Simulation summary

CaLa5Se8 (space group I-4) by r²SCAN+rVV10 → mean Bader basin volume (Ca) 14.1 Å³, mean Bader basin volume (La) 21.5 Å³, mean Bader basin volume (Se) 30.9 Å³
NpCCl (space group C2/m) by r²SCAN+rVV10 → field gradient Vzz (C) -3.51 ×10²¹ V/m², field gradient's asymmetry (C) 0.14, field gradient Vzz (Cl) 1.16 ×10²¹ V/m², field gradient's asymmetry (Cl) 0.61, quadrupole coupling size (Cl) 2.28 MHz, highest NQR line (Cl) 1.21 MHz
YCuOS (space group P4/nmm) by r²SCAN shifted to the HSE06 gap → refractive index at long wavelengths 2.47, electronic permittivity 6.11, refractive index at 589 nm 2.61, birefringence at long wavelengths 0.105, birefringence at 589 nm 0.141, onset of direct absorption at 1 per μm 2.78 eV
K3NdDy2Se6 (space group C2/m) by r²SCAN+rVV10 → distance to the next valence band 0.00 eV
Ca3SnI2 (space group Immm) by r²SCAN+rVV10 → mean electron mass 0.36 electron masses
SrMnPuO6 (space group P-31c) by r²SCAN+U → other spins edge below the valence band top 0.55 eV, other spins edge above the conduction band bottom 0.79 eV
Cs2NiPuO6 (space group P-3m1) by r²SCAN+U → volume 19.4 Å³ per atom
Y3Ag2Zn9 (space group Immm) by r2SCAN meta-GGA → nearest neighbours (Zn–Zn) 2.45 Å, nearest neighbours (Ag–Zn) 2.63 Å, nearest neighbours (Y–Zn) 3.04 Å
Pd6BiSb (space group Pmma) by r2SCAN meta-GGA → width of hyperbolic range 0.00 eV, mean interband ε2 from 800 to 2500 nm 48
Ti3GaC (space group P2/m) by r2SCAN meta-GGA → nearest neighbours (Ti–C) 2.06 Å, nearest neighbours (Ti–Ga) 2.79 Å
RhSn (space group P63/mmc) by r2SCAN meta-GGA → unscreened plasma energy of free electrons 6.32 eV, least unscreened plasma energy over polarisations 4.42 eV, lowest plasmon 15.56 eV, plasmonic quality −ε1/ε2 at 633 nm 0.70, sunlight absorbed by an opaque piece 38 %, daylight through a 10 nm film 36 %
Ba2SrIn3 (space group Cmmm) by r2SCAN meta-GGA → plasma frequency 3.93 eV, rms Fermi velocity 6.35 ×10⁵ m/s, resistivity times mean free path 21.2 ×10⁻¹⁶ Ω m², lowest plasma frequency 3.06 eV, highest plasma frequency 4.40 eV, resistivity times mean free path along best axis 16.5 ×10⁻¹⁶ Ω m²
Cs2SiTe2Se (space group C2/m) by r²SCAN+rVV10 → energy of formation -0.96 eV per atom
CaCoNpO6 (space group P-31c) by r²SCAN with spin–orbit coupling → valence spin splitting 0.00 meV, valence spin splitting coefficient α 0.00 eV Å, conduction spin splitting 0.00 meV, conduction spin splitting coefficient α 0.00 eV Å
Mn2TaSe4 (space group P-1) by r2SCAN meta-GGA → states at the Fermi level 0.060 per eV per atom
La4IrPt (space group C2/c) by r2SCAN meta-GGA → mean Bader charge (La) 1.10 e, mean Bader charge (Ir) -2.24 e, mean Bader charge (Pt) -2.15 e
SiO2 (space group Cm) by r2SCAN meta-GGA → mean Bader charge (Si) 3.37 e, mean Bader charge (O) -1.68 e
Y6ZnAl (space group I4/mmm) by r2SCAN meta-GGA → volume 28.6 Å³ per atom
CaNiAs2 (space group I-4m2) by r2SCAN meta-GGA → wavelength (dip in reflectance) 670 nm, reflectance (dip in reflectance) 35 %
CaIrSi2 (space group Cmcm) by r2SCAN meta-GGA → nearest neighbours (Ir–Si) 2.37 Å, nearest neighbours (Ca–Si) 3.12 Å
Cs2RaAm2O7 (space group I4/mmm) by HSE06 hybrid DFT → calculated least direct gap 2.77 eV
Tl6MgCl8 (space group Fm-3m) by r²SCAN+rVV10 → mean electron mass 0.34 electron masses
Ba2RuO2Se2 (space group C2/m) by r2SCAN meta-GGA → quadrupole coupling size (Ru) 69.0 MHz, highest NQR line (Ru) 20.5 MHz, field gradient Vzz (O) 4.16 ×10²¹ V/m², field gradient's asymmetry (O) 0.28, quadrupole coupling size (O) 2.58 MHz, highest NQR line (O) 0.761 MHz
Sc3InSn2 (space group C2/c) by r2SCAN meta-GGA → reflectance (450 nm) 55 %, reflectance (550 nm) 54 %, reflectance (633 nm) 54 %, reflectance (650 nm) 54 %
CoPt2Zn (space group Cmmm) by r2SCAN meta-GGA → plasma frequency 5.05 eV, rms Fermi velocity 5.66 ×10⁵ m/s, resistivity times mean free path 11.5 ×10⁻¹⁶ Ω m², lowest plasma frequency 3.81 eV, highest plasma frequency 6.15 eV, resistivity times mean free path along best axis 7.22 ×10⁻¹⁶ Ω m²
CoNi (space group P-3m1) by r2SCAN meta-GGA → volume 10.6 Å³ per atom
ZrMnSb2 (space group P-3m1) by r2SCAN meta-GGA → log moment slope with log volume 0.47, hydrostatic bulk modulus 69.0 GPa
pyrochlore Hg2Ni2SF6 by r²SCAN+U → mean Bader basin volume (Hg) 19.1 Å³, mean Bader basin volume (Ni) 9.1 Å³, mean Bader basin volume (S) 19.3 Å³, mean Bader basin volume (F) 13.1 Å³
Mg2TiRh4Ga (space group P4/mmm) by r2SCAN meta-GGA → elastic constant (C11) 296 GPa, elastic constant (C12) 112 GPa, elastic constant (C13) 119 GPa, elastic constant (C33) 290 GPa, elastic constant (C44) 84.6 GPa, elastic constant (C66) 93.7 GPa
Au8AlSn2 (space group C2/m) by r2SCAN meta-GGA → electrons per atom (filled shells, Au 5d) 9.7, band centre from the Fermi level (filled shells, Au 5d) -4.70 eV, electrons per atom (filled shells, Al 3p) 2.5, band centre from the Fermi level (filled shells, Al 3p) -4.63 eV, electrons per atom (filled shells, Sn 5s) 1.7, band centre from the Fermi level (filled shells, Sn 5s) -7.20 eV
RbHgSiTe3 (space group C2/m) by r²SCAN+rVV10 → band centre from the valence band top (filled shells, Te 5s) -10.73 eV, electrons per atom (filled shells, Te 5p) 4.6, band centre from the valence band top (filled shells, Te 5p) -2.10 eV
AgBi2IrO8 (space group Cmmm) by r2SCAN meta-GGA → mean Bader charge (Ag) 1.12 e, mean Bader charge (Bi) 2.33 e, mean Bader charge (Ir) 2.19 e, mean Bader charge (O) -1.00 e